Simulation summary

| compound | space group | system | functional | result |
|---|---|---|---|---|
| Cu1 La3 Se7 Sn1 | No. 173 | (10-10) surface, half a layer of Cu termination above Se | r²SCAN+rVV10 | outward shift δz of outer Cu atoms with respect to mid-slab -0.91 Å |
| Rb2AgCl3 | Pnma | (100) surface, ending in Rb over Cl | r²SCAN+rVV10 | outward shift δz of outer Rb atoms with respect to mid-slab -0.27 Å |